Calculated properties

At the r²SCAN for the defects, against the other code's G0W0 band edges level, ZnGaAlO4 (Imma) shows a p-type pinning energy E_pin(p) − E_VBM(G₀W₀) of 2.73 eV and an n-type Fermi-level limit below the G₀W₀ conduction band edge of 0.41 eV. At the DFT (r2SCAN) level, Cu2SnSe2S (Cmc2_1, orthorhombic) shows a ρ of 5.44 g/cm³, a signed distance to the hull of all other phases (positive above) of 41 meV/atom and an atomization energy per atom of 3.52 eV per atom. According to hybrid DFT (HSE06), Ca2AlO3Br (P4/nmm, tetragonal) has a calculated smallest direct band-gap energy Eg,dir of 6.24 eV. According to DFT (r2SCAN), Ag7Cd(110) (Fm-3m, cubic) has a work function φ of 4.2 eV.